Simulation summary

When CuNiHf₄As₂ (space group Pm, #6) is calculated with r2SCAN meta-GGA, the Drude plasma frequency is 3.24 eV, the root-mean-square Fermi velocity is 3.51 ×10⁵ m/s, the product of electrical resistivity ρ and carrier mean free path λ is 17.6 ×10⁻¹⁶ Ω m², the minimum plasma energy ħω_p is 1.95 eV, the maximum plasma energy ħω_p is 4.70 eV and the product of bulk resistivity and mean free path (ρ_0λ) along the optimal axis is 8.75 ×10⁻¹⁶ Ω m². We ran r2SCAN meta-GGA on Zr₃HfMg₃ (space group P6₃/m, #176) and found that its Drude plasma frequency is 1.97 eV, its root-mean-square Fermi velocity is 2.09 ×10⁵ m/s, its product of electrical resistivity ρ and carrier mean free path λ is 30.0 ×10⁻¹⁶ Ω m², its minimum plasma energy ħω_p is 1.68 eV, its maximum plasma energy ħω_p is 2.45 eV and its product of bulk resistivity and mean free path (ρ_0λ) along the optimal axis is 18.6 ×10⁻¹⁶ Ω m². When Ru₂CoV₃ (space group P4/mmm, #123) is calculated with r2SCAN meta-GGA, the Drude plasma frequency is 3.62 eV, the root-mean-square Fermi velocity is 2.73 ×10⁵ m/s, the product of electrical resistivity ρ and carrier mean free path λ is 12.0 ×10⁻¹⁶ Ω m², the minimum plasma energy ħω_p is 2.81 eV, the maximum plasma energy ħω_p is 3.97 eV and the product of bulk resistivity and mean free path (ρ_0λ) along the optimal axis is 9.78 ×10⁻¹⁶ Ω m². When Au₆Pd₂Cr (space group C2/m, #12) is calculated with r2SCAN meta-GGA, the Drude plasma frequency is 4.23 eV, the root-mean-square Fermi velocity is 5.77 ×10⁵ m/s, the product of electrical resistivity ρ and carrier mean free path λ is 17.9 ×10⁻¹⁶ Ω m², the minimum plasma energy ħω_p is 3.77 eV, the maximum plasma energy ħω_p is 4.87 eV and the product of bulk resistivity and mean free path (ρ_0λ) along the optimal axis is 14.2 ×10⁻¹⁶ Ω m². When Mg6Pd2Bi (space group Immm) is calculated with r2SCAN meta-GGA, the Drude plasma frequency is 3.93 eV, the root-mean-square Fermi velocity is 6.30 ×10⁵ m/s, the product of electrical resistivity ρ and carrier mean free path λ is 21.6 ×10⁻¹⁶ Ω m², the minimum plasma energy ħω_p is 3.67 eV, the maximum plasma energy ħω_p is 4.33 eV and the product of bulk resistivity and mean free path (ρ_0λ) along the optimal axis is 18.5 ×10⁻¹⁶ Ω m². When Ti3TaMn (space group C2/m) is calculated with r2SCAN meta-GGA, the Drude plasma frequency is 3.23 eV, the root-mean-square Fermi velocity is 2.54 ×10⁵ m/s, the product of electrical resistivity ρ and carrier mean free path λ is 13.1 ×10⁻¹⁶ Ω m², the minimum plasma energy ħω_p is 2.56 eV, the maximum plasma energy ħω_p is 4.23 eV and the product of bulk resistivity and mean free path (ρ_0λ) along the optimal axis is 8.00 ×10⁻¹⁶ Ω m². When NbPd12Ga3 (space group P4/mmm) is calculated with r2SCAN meta-GGA, the Drude plasma frequency is 3.08 eV, the root-mean-square Fermi velocity is 3.13 ×10⁵ m/s, the product of electrical resistivity ρ and carrier mean free path λ is 18.4 ×10⁻¹⁶ Ω m², the minimum plasma energy ħω_p is 2.27 eV, the maximum plasma energy ħω_p is 3.41 eV and the product of bulk resistivity and mean free path (ρ_0λ) along the optimal axis is 16.1 ×10⁻¹⁶ Ω m². We ran r2SCAN meta-GGA on Al₃Ni₂Nd (space group P6/mmm, #191) and found that its Drude plasma frequency is 4.65 eV, its root-mean-square Fermi velocity is 4.94 ×10⁵ m/s, its product of electrical resistivity ρ and carrier mean free path λ is 12.1 ×10⁻¹⁶ Ω m², its minimum plasma energy ħω_p is 4.45 eV, its maximum plasma energy ħω_p is 5.03 eV and its product of bulk resistivity and mean free path (ρ_0λ) along the optimal axis is 12.0 ×10⁻¹⁶ Ω m². When InTl₃Se₂ (space group C2/m, #12) is calculated with r2SCAN+rVV10, the Drude plasma frequency is 1.82 eV, the root-mean-square Fermi velocity is 5.33 ×10⁵ m/s, the product of electrical resistivity ρ and carrier mean free path λ is 83.6 ×10⁻¹⁶ Ω m², the minimum plasma energy ħω_p is 1.65 eV, the maximum plasma energy ħω_p is 1.97 eV and the product of bulk resistivity and mean free path (ρ_0λ) along the optimal axis is 72.9 ×10⁻¹⁶ Ω m². We ran r2SCAN meta-GGA on lanthanum dialuminide (space group P6/mmm, #191) and found that its Drude plasma frequency is 3.76 eV, its root-mean-square Fermi velocity is 5.15 ×10⁵ m/s, its product of electrical resistivity ρ and carrier mean free path λ is 18.6 ×10⁻¹⁶ Ω m², its minimum plasma energy ħω_p is 2.98 eV, its maximum plasma energy ħω_p is 4.10 eV and its product of bulk resistivity and mean free path (ρ_0λ) along the optimal axis is 16.2 ×10⁻¹⁶ Ω m². We ran r2SCAN+rVV10 on Ni₂TaTeSe₂ (space group P2₁/m, #11) and found that its Drude plasma frequency is 1.78 eV, its root-mean-square Fermi velocity is 2.53 ×10⁵ m/s, its product of electrical resistivity ρ and carrier mean free path λ is 42.4 ×10⁻¹⁶ Ω m², its minimum plasma energy ħω_p is 1.01 eV, its maximum plasma energy ħω_p is 2.55 eV and its product of bulk resistivity and mean free path (ρ_0λ) along the optimal axis is 21.1 ×10⁻¹⁶ Ω m². We ran r2SCAN meta-GGA on Al₂Au₈Cr (space group C2/m, #12) and found that its Drude plasma frequency is 5.63 eV, its root-mean-square Fermi velocity is 8.39 ×10⁵ m/s, its product of electrical resistivity ρ and carrier mean free path λ is 13.7 ×10⁻¹⁶ Ω m², its minimum plasma energy ħω_p is 5.17 eV, its maximum plasma energy ħω_p is 6.05 eV and its product of bulk resistivity and mean free path (ρ_0λ) along the optimal axis is 12.3 ×10⁻¹⁶ Ω m². We ran r2SCAN meta-GGA on PtPdNi (space group Cmcm, #63) and found that its Drude plasma frequency is 5.17 eV, its root-mean-square Fermi velocity is 4.21 ×10⁵ m/s, its product of electrical resistivity ρ and carrier mean free path λ is 9.93 ×10⁻¹⁶ Ω m², its minimum plasma energy ħω_p is 4.39 eV, its maximum plasma energy ħω_p is 6.33 eV and its product of bulk resistivity and mean free path (ρ_0λ) along the optimal axis is 6.69 ×10⁻¹⁶ Ω m². When Bi₂ZnBa₇O₂ (space group I4/mmm, #139) is calculated with r2SCAN+rVV10, the Drude plasma frequency is 0.83 eV, the root-mean-square Fermi velocity is 2.38 ×10⁵ m/s, the product of electrical resistivity ρ and carrier mean free path λ is 190 ×10⁻¹⁶ Ω m², the minimum plasma energy ħω_p is 0.71 eV, the maximum plasma energy ħω_p is 0.89 eV and the product of bulk resistivity and mean free path (ρ_0λ) along the optimal axis is 179 ×10⁻¹⁶ Ω m². We ran r2SCAN meta-GGA on Zn₆Ba₂Si₃ (space group P-62m, #189) and found that its Drude plasma frequency is 2.74 eV, its root-mean-square Fermi velocity is 5.05 ×10⁵ m/s, its product of electrical resistivity ρ and carrier mean free path λ is 34.0 ×10⁻¹⁶ Ω m², its minimum plasma energy ħω_p is 1.98 eV, its maximum plasma energy ħω_p is 3.84 eV and its product of bulk resistivity and mean free path (ρ_0λ) along the optimal axis is 16.9 ×10⁻¹⁶ Ω m². We ran r2SCAN meta-GGA on FeZrB₄ (space group Cmmm, #65) and found that its Drude plasma frequency is 1.91 eV, its root-mean-square Fermi velocity is 2.59 ×10⁵ m/s, its product of electrical resistivity ρ and carrier mean free path λ is 37.1 ×10⁻¹⁶ Ω m², its minimum plasma energy ħω_p is 1.86 eV, its maximum plasma energy ħω_p is 1.99 eV and its product of bulk resistivity and mean free path (ρ_0λ) along the optimal axis is 33.7 ×10⁻¹⁶ Ω m². We ran r2SCAN meta-GGA on ordered ZnIn₀.₅Ga₁.₅ (space group C2/m, #12) and found that its Drude plasma frequency is 5.45 eV, its root-mean-square Fermi velocity is 8.95 ×10⁵ m/s, its product of electrical resistivity ρ and carrier mean free path λ is 15.6 ×10⁻¹⁶ Ω m², its minimum plasma energy ħω_p is 4.79 eV, its maximum plasma energy ħω_p is 6.08 eV and its product of bulk resistivity and mean free path (ρ_0λ) along the optimal axis is 13.2 ×10⁻¹⁶ Ω m². We ran r2SCAN meta-GGA on Ni₆MoSc (space group Pmm2, #25) and found that its Drude plasma frequency is 3.07 eV, its root-mean-square Fermi velocity is 2.42 ×10⁵ m/s, its product of electrical resistivity ρ and carrier mean free path λ is 14.8 ×10⁻¹⁶ Ω m², its minimum plasma energy ħω_p is 2.96 eV, its maximum plasma energy ħω_p is 3.24 eV and its product of bulk resistivity and mean free path (ρ_0λ) along the optimal axis is 13.4 ×10⁻¹⁶ Ω m². When Mo₃V₂Nb₂ (space group C2/m, #12) is calculated with r2SCAN meta-GGA, the Drude plasma frequency is 5.64 eV, the root-mean-square Fermi velocity is 5.04 ×10⁵ m/s, the product of electrical resistivity ρ and carrier mean free path λ is 8.54 ×10⁻¹⁶ Ω m², the minimum plasma energy ħω_p is 4.81 eV, the maximum plasma energy ħω_p is 6.83 eV and the product of bulk resistivity and mean free path (ρ_0λ) along the optimal axis is 6.11 ×10⁻¹⁶ Ω m². When ZrNiSrS₃ (space group Cmcm, #63) is calculated with r2SCAN meta-GGA, the Drude plasma frequency is 0.50 eV, the root-mean-square Fermi velocity is 1.39 ×10⁵ m/s, the product of electrical resistivity ρ and carrier mean free path λ is 293 ×10⁻¹⁶ Ω m², the minimum plasma energy ħω_p is 0.23 eV, the maximum plasma energy ħω_p is 0.69 eV and the product of bulk resistivity and mean free path (ρ_0λ) along the optimal axis is 166 ×10⁻¹⁶ Ω m². We ran r2SCAN meta-GGA on Al₈CuZr₂ (space group P4/mmm, #123) and found that its Drude plasma frequency is 4.41 eV, its root-mean-square Fermi velocity is 5.84 ×10⁵ m/s, its product of electrical resistivity ρ and carrier mean free path λ is 15.7 ×10⁻¹⁶ Ω m², its minimum plasma energy ħω_p is 4.18 eV, its maximum plasma energy ħω_p is 4.53 eV and its product of bulk resistivity and mean free path (ρ_0λ) along the optimal axis is 15.0 ×10⁻¹⁶ Ω m². When YRhGa6 (space group P4/mmm) is calculated with r2SCAN meta-GGA, the Drude plasma frequency is 5.40 eV, the root-mean-square Fermi velocity is 8.60 ×10⁵ m/s, the product of electrical resistivity ρ and carrier mean free path λ is 15.0 ×10⁻¹⁶ Ω m², the minimum plasma energy ħω_p is 4.82 eV, the maximum plasma energy ħω_p is 5.66 eV and the product of bulk resistivity and mean free path (ρ_0λ) along the optimal axis is 13.6 ×10⁻¹⁶ Ω m². When Ba2Zn3SnGe4 (space group P-4m2) is calculated with r2SCAN meta-GGA, the Drude plasma frequency is 4.97 eV, the root-mean-square Fermi velocity is 10.4 ×10⁵ m/s, the product of electrical resistivity ρ and carrier mean free path λ is 22.6 ×10⁻¹⁶ Ω m², the minimum plasma energy ħω_p is 0.76 eV, the maximum plasma energy ħω_p is 6.06 eV and the product of bulk resistivity and mean free path (ρ_0λ) along the optimal axis is 15.3 ×10⁻¹⁶ Ω m². We ran r2SCAN meta-GGA on Ca2Cu3Si (space group P63/mmc) and found that its Drude plasma frequency is 3.67 eV, its root-mean-square Fermi velocity is 4.59 ×10⁵ m/s, its product of electrical resistivity ρ and carrier mean free path λ is 18.4 ×10⁻¹⁶ Ω m², its minimum plasma energy ħω_p is 3.63 eV, its maximum plasma energy ħω_p is 3.77 eV and its product of bulk resistivity and mean free path (ρ_0λ) along the optimal axis is 15.6 ×10⁻¹⁶ Ω m². We ran r2SCAN meta-GGA on GaZn₄Ag₄ (space group I4/mmm, #139) and found that its Drude plasma frequency is 7.82 eV, its root-mean-square Fermi velocity is 12.5 ×10⁵ m/s, its product of electrical resistivity ρ and carrier mean free path λ is 10.5 ×10⁻¹⁶ Ω m², its minimum plasma energy ħω_p is 7.23 eV, its maximum plasma energy ħω_p is 8.87 eV and its product of bulk resistivity and mean free path (ρ_0λ) along the optimal axis is 8.41 ×10⁻¹⁶ Ω m². We ran r2SCAN meta-GGA on CrMn₄Se₈ (space group R-3m, #166) and found that its Drude plasma frequency is 2.28 eV, its root-mean-square Fermi velocity is 3.79 ×10⁵ m/s, its product of electrical resistivity ρ and carrier mean free path λ is 37.2 ×10⁻¹⁶ Ω m², its minimum plasma energy ħω_p is 2.21 eV, its maximum plasma energy ħω_p is 2.32 eV and its product of bulk resistivity and mean free path (ρ_0λ) along the optimal axis is 36.4 ×10⁻¹⁶ Ω m². When AlPd₂Ca₆ (space group Immm, #71) is calculated with r2SCAN meta-GGA, the Drude plasma frequency is 2.34 eV, the root-mean-square Fermi velocity is 3.30 ×10⁵ m/s, the product of electrical resistivity ρ and carrier mean free path λ is 33.2 ×10⁻¹⁶ Ω m², the minimum plasma energy ħω_p is 1.68 eV, the maximum plasma energy ħω_p is 2.92 eV and the product of bulk resistivity and mean free path (ρ_0λ) along the optimal axis is 22.8 ×10⁻¹⁶ Ω m². When Ir₆ZrY₅ (space group Immm, #71) is calculated with r2SCAN meta-GGA, the Drude plasma frequency is 4.56 eV, the root-mean-square Fermi velocity is 6.44 ×10⁵ m/s, the product of electrical resistivity ρ and carrier mean free path λ is 16.7 ×10⁻¹⁶ Ω m², the minimum plasma energy ħω_p is 3.55 eV, the maximum plasma energy ħω_p is 6.05 eV and the product of bulk resistivity and mean free path (ρ_0λ) along the optimal axis is 10.5 ×10⁻¹⁶ Ω m². We ran r2SCAN meta-GGA on PtZr₃O (space group Cmcm, #63) and found that its Drude plasma frequency is 3.23 eV, its root-mean-square Fermi velocity is 3.63 ×10⁵ m/s, its product of electrical resistivity ρ and carrier mean free path λ is 17.9 ×10⁻¹⁶ Ω m², its minimum plasma energy ħω_p is 2.80 eV, its maximum plasma energy ħω_p is 3.84 eV and its product of bulk resistivity and mean free path (ρ_0λ) along the optimal axis is 13.7 ×10⁻¹⁶ Ω m². When Al₂FeVHf₂ (space group Amm2, #38) is calculated with r2SCAN meta-GGA, the Drude plasma frequency is 2.05 eV, the root-mean-square Fermi velocity is 2.00 ×10⁵ m/s, the product of electrical resistivity ρ and carrier mean free path λ is 26.1 ×10⁻¹⁶ Ω m², the minimum plasma energy ħω_p is 1.91 eV, the maximum plasma energy ħω_p is 2.15 eV and the product of bulk resistivity and mean free path (ρ_0λ) along the optimal axis is 24.3 ×10⁻¹⁶ Ω m². When Y2RuIr (space group P4/mmm) is calculated with r2SCAN meta-GGA, the Drude plasma frequency is 5.81 eV, the root-mean-square Fermi velocity is 7.53 ×10⁵ m/s, the product of electrical resistivity ρ and carrier mean free path λ is 11.5 ×10⁻¹⁶ Ω m², the minimum plasma energy ħω_p is 5.79 eV, the maximum plasma energy ħω_p is 5.84 eV and the product of bulk resistivity and mean free path (ρ_0λ) along the optimal axis is 11.4 ×10⁻¹⁶ Ω m². When Ir₁₂Zr₂Si₇ (space group P-3, #147) is calculated with r2SCAN meta-GGA, the Drude plasma frequency is 1.26 eV, the root-mean-square Fermi velocity is 2.46 ×10⁵ m/s, the product of electrical resistivity ρ and carrier mean free path λ is 84.1 ×10⁻¹⁶ Ω m², the minimum plasma energy ħω_p is 1.04 eV, the maximum plasma energy ħω_p is 1.60 eV and the product of bulk resistivity and mean free path (ρ_0λ) along the optimal axis is 53.8 ×10⁻¹⁶ Ω m².